Formula & Case & Theory & Remark & Result \\
\hline
O-MoH(C$_5$H$_5$)$_2$*-modified a-Ta$_2$O$_5$ (4.7 OH per square nanometre), the chemisorbed product of O-H* + MoCp2H2 → O-MoH(C$_5$H$_5$)$_2$* + H$_2$ & H2 adsorbed, simulation cell cross-section 1.27 nm² & transition-state theory on HSE06-D3(BJ)//r²SCAN+rVV10 & not checked against measurements; one patch of a glass that a learned potential made; the precursor's own reaction is doubtful; the slab has a lower form & log10 of the molecular desorption rate constant in s⁻¹ at 150 °C 12.7; log10 of the molecular desorption rate constant in s⁻¹ at 250 °C 12.7; log10 of the molecular desorption rate constant in s⁻¹ at 350 °C 12.7; log10 of the molecular desorption rate constant in s⁻¹ at 450 °C 12.7 \\
bare TiN(100) & dicobalt hexacarbonyl tert-butylacetylene adsorbed on a full inhibitor layer of butanethiol (bound by BuSH → C4H9S* + ½ H2; 5.6 per nm²), 1.78 nm² cell & transition-state theory on optB88-vdW//r²SCAN+rVV10 & not checked against measurements; its electronic state is in doubt; the reference layer relaxed to a lower form; with estimated vibrations & log10 of the molecular desorption rate constant in s⁻¹ at 150 °C 10.7; log10 of the molecular desorption rate constant in s⁻¹ at 250 °C 12.3 \\
clean Mo(110) surface & (tert-butylimido)tris(dimethylamido)tantalum adsorbed on a full inhibitor layer of (dimethylamino)trimethylsilane (bound by SiMe3(NMe2) → SiC5H14N* + ½ H2; 2.0 per nm²), simulation cell cross-section 1.54 nm² & transition-state theory on optB88-vdW//r²SCAN+rVV10 & not checked against measurements; with estimated vibrations & log10 of the molecular desorption rate constant in s⁻¹ at 150 °C 10.0; log10 of the molecular desorption rate constant in s⁻¹ at 250 °C 11.9 \\
clean W(110) surface & HfCl4 adsorbed on a full inhibitor layer of butanethiol (bound by BuSH → C4H9S* + ½ H2; 6.1 per nm²), simulation cell cross-section 1.48 nm² & transition-state theory on optB88-vdW//r²SCAN+rVV10 & not checked against measurements; with estimated vibrations & log10 of the molecular desorption rate constant in s⁻¹ at 150 °C 12.7 \\
amorphous HfO$_2$ with 6.7 OH per 100 Å² of surface & (cyclopentadienyl)tris(dimethylamido)zirconium adsorbed on a full inhibitor layer of butanethiol (bound by BuSH + OH* → C4H9S* + H2O; 3.3 per nm²), simulation cell cross-section 1.19 nm² & transition-state theory on rev-vdW-DF2//r²SCAN+rVV10 & not checked against measurements; one patch of a glass that a learned potential made; with estimated vibrations & log10 of the molecular desorption rate constant in s⁻¹ at 150 °C 12.3 \\
amorphous SiO$_2$ with 4.1 OH per 100 Å² of surface & tris(tert-butoxy)(hydroxy)silane adsorbed on a full inhibitor layer of (dimethylamino)trimethylsilane (bound by SiMe3(NMe2) + H* → SiC3H9* + C2H7N; 2.8 per nm²), simulation cell cross-section 1.45 nm² & transition-state theory on rev-vdW-DF2//r²SCAN+rVV10 & not checked against measurements; one patch of a glass that a learned potential made; the slab has a lower form; with estimated vibrations & log10 of the molecular desorption rate constant in s⁻¹ at 150 °C 12.9 \\
wurtzite-type CoO(0001) surface with a bridging OH coverage of 5.7 nm⁻² (model of the native oxide of Co) & H2 adsorbed on a full inhibitor layer of 3-hexyne (bound by hexyne + H* → C6H11*; 2.8 per nm²), simulation cell cross-section 1.40 nm² & transition-state theory on rev-vdW-DF2//r²SCAN+rVV10 & r2SCAN+rVV10 missed its lab check on layers' densities and losses; this method nearly closes the oxide's gap & log10 of the molecular desorption rate constant in s⁻¹ at 150 °C 11.5; log10 of the molecular desorption rate constant in s⁻¹ at 250 °C 11.4; log10 of the molecular desorption rate constant in s⁻¹ at 350 °C 11.3; log10 of the molecular desorption rate constant in s⁻¹ at 450 °C 11.3 \\
amorphous MoO3 with 4.1 OH per nm² (a model of molybdenum's native oxide), carrying the product of O-H* + Ru(acac)3 → O-Ru(acac)2* + Hacac & H2 adsorbed, simulation cell cross-section 1.46 nm² & transition-state theory on rev-vdW-DF2//r²SCAN+rVV10 & not checked against measurements; one patch of a glass that a learned potential made; the precursor's own reaction is doubtful & log10 of the molecular desorption rate constant in s⁻¹ at 150 °C 12.5; log10 of the molecular desorption rate constant in s⁻¹ at 250 °C 12.5; log10 of the molecular desorption rate constant in s⁻¹ at 350 °C 12.5; log10 of the molecular desorption rate constant in s⁻¹ at 450 °C 12.4 \\
bare Cu(111) & Si(NCO)4 adsorbed on a full inhibitor layer of butanethiol (bound by BuSH → C4H9S* + ½ H2; 6.1 per nm²), 1.48 nm² cell & transition-state theory on optB88-vdW//r²SCAN+rVV10 & not checked against measurements; with estimated vibrations & log10 of the molecular desorption rate constant in s⁻¹ at 150 °C 12.4 \\
(0001)-oriented 4H-SiC whose topmost Si atoms each carry one chemisorbed H & (cyclopentadienyl)tris(dimethylamido)hafnium adsorbed, simulation cell cross-section 0.98 nm² & transition-state theory on r²SCAN+rVV10 & not checked against measurements; on the hexagonally stacked one of this polytype's two terraces & log10 of the molecular desorption rate constant in s⁻¹ at 150 °C 12.7 \\
Si(100)-(2×1), with one Cl on each dimer atom & (cyclopentadienyl)tris(dimethylamido)hafnium adsorbed, 1.18 nm² cell & transition-state theory on optB88-vdW//r²SCAN+rVV10 & not checked against measurements; an electron probably moves on adsorption & log10 of the molecular desorption rate constant in s⁻¹ at 150 °C 10.3; log10 of the molecular desorption rate constant in s⁻¹ at 250 °C 11.9; log10 of the molecular desorption rate constant in s⁻¹ at 350 °C 13.0 \\
amorphous TiO2 with 4.1 OH per nm², carrying the product of O-H* + Ru(C6H6)(chd) → O-Ru(C6H6)(chd·H)* & H2 adsorbed, 1.46 nm² cell & transition-state theory on rev-vdW-DF2//r²SCAN+rVV10 & not checked against measurements; one patch of a glass that a learned potential made & log10 of the molecular desorption rate constant in s⁻¹ at 150 °C 12.9; log10 of the molecular desorption rate constant in s⁻¹ at 250 °C 12.9; log10 of the molecular desorption rate constant in s⁻¹ at 350 °C 12.9; log10 of the molecular desorption rate constant in s⁻¹ at 450 °C 12.9 \\
amorphous Al2O3 with 7.2 OH per nm² & diethylzinc adsorbed on a full inhibitor layer of aniline (bound by aniline + OH* → C6H6N* + H2O; 4.5 per nm²), less one molecule per cell,, 1.11 nm² cell & transition-state theory on rev-vdW-DF2//r²SCAN+rVV10 & not checked against measurements; crowded by its periodic images; one patch of a glass that a learned potential made; the slab has a lower form; with estimated vibrations & log10 of the molecular desorption rate constant in s⁻¹ at 150 °C 12.5 \\
hydroxylated rutile-type SnO$_2$(110) with 4.7 μ1-OH and 4.7 μ2-OH per nm² & RuO4 adsorbed, simulation cell cross-section 1.29 nm² & transition-state theory on rev-vdW-DF2//r²SCAN+rVV10 & not checked against measurements; sensitive to the slab's thickness & log10 of the molecular desorption rate constant in s⁻¹ at 150 °C 12.5 \\
H-passivated Ge(100)-2×1 with each dimer atom bonded to one H & AsH3 adsorbed, simulation cell cross-section 1.28 nm² & transition-state theory on optB88-vdW//r²SCAN+rVV10 & not checked against measurements & log10 of the molecular desorption rate constant in s⁻¹ at 150 °C 12.7; log10 of the molecular desorption rate constant in s⁻¹ at 250 °C 13.0 \\
Cu2O(100) with 5.6 bridging OH per nm² (a model of copper's native oxide), carrying the product of MoCp2H2 → MoH(C5H5)2* + H* & H2 adsorbed, simulation cell cross-section 1.43 nm² & transition-state theory on rev-vdW-DF2//r²SCAN+rVV10 & not checked against measurements & log10 of the molecular desorption rate constant in s⁻¹ at 150 °C 12.4; log10 of the molecular desorption rate constant in s⁻¹ at 250 °C 12.4; log10 of the molecular desorption rate constant in s⁻¹ at 350 °C 12.4; log10 of the molecular desorption rate constant in s⁻¹ at 450 °C 12.4 \\
hydroxylated ($\bar{1}$11) surface of monoclinic ZrO$_2$, with 4.5 bridging OH groups per nm² & tetrakis(dimethylamido)zirconium adsorbed on a full inhibitor layer of butanethiol (bound by BuSH + OH* → C4H9S* + H2O; 3.0 per nm²), less one molecule per cell,, simulation cell cross-section 1.33 nm² & transition-state theory on rev-vdW-DF2//r²SCAN+rVV10 & not checked against measurements; it binds more strongly between the inhibitors; with estimated vibrations & log10 of the molecular desorption rate constant in s⁻¹ at 150 °C 12.9 \\
β-Si$_3$N$_4$(0001) terminated with 6.0 Cl/nm² and 6.0 NH/nm² & tricarbonyl(2,3-dimethylbutadiene)ruthenium adsorbed, simulation cell cross-section 1.50 nm² & transition-state theory on ωB97M-V//r²SCAN+rVV10 & not checked against measurements & log10 of the molecular desorption rate constant in s⁻¹ at 150 °C 12.7 \\
H-terminated Si$_{0.5}$Ge$_{0.5}$(100)-(2×1) (one H per dimer atom) & Si3H8 adsorbed, simulation cell cross-section 1.22 nm² & transition-state theory on r²SCAN+rVV10 & not checked against measurements; one random arrangement of the alloy & log10 of the molecular desorption rate constant in s⁻¹ at 150 °C 12.8 \\
bare Ru(0001) & (tert-butylimido)tris(dimethylamido)tantalum adsorbed on a full inhibitor layer of butanethiol (bound by BuSH → C4H9S* + ½ H2; 5.7 per nm²), less one molecule per cell,, 1.57 nm² cell & transition-state theory on r²SCAN+rVV10 & not checked against measurements; with estimated vibrations & log10 of the molecular desorption rate constant in s⁻¹ at 150 °C 11.8 \\
clean Co(0001) surface & tricarbonyl(trimethylenemethane)ruthenium adsorbed on a full inhibitor layer of butylphosphonic acid (bound by BuPO3H2 → PC4H10O3* + ½ H2; 5.4 per nm²), less one molecule per cell,, simulation cell cross-section 1.47 nm² & transition-state theory on rev-vdW-DF2//r²SCAN+rVV10 & not checked against measurements; with estimated vibrations & log10 of the molecular desorption rate constant in s⁻¹ at 150 °C 11.9; log10 of the molecular desorption rate constant in s⁻¹ at 250 °C 13.0 \\